Simulation summary

Within DFT-r2SCAN, LaY3O6 in C2 is found to have a one-dimensional rms displacement of La atoms at 0 K of 0.032 angstrom, a one-dimensional rms displacement of Y atoms at 0 K of 0.035 angstrom and a one-dimensional rms displacement of O atoms at 0 K of 0.056 angstrom.